Computed values

According to r2SCAN+U, orthorhombic ErVO<sub>3</sub> has a total moment (4f moments not included) of 2 μB per formula unit and a μ₀M (excl. 4f moments) of 0.42 T.